Calculated properties

1. ScInSe2 (R-3m): an optimally tuned hybrid with spin-orbit coupling calculated bandgap energy 0.57 eV
2. LiNbO3-type FeInO3 (R3c): r²SCAN+U E_form -1.79 eV/atom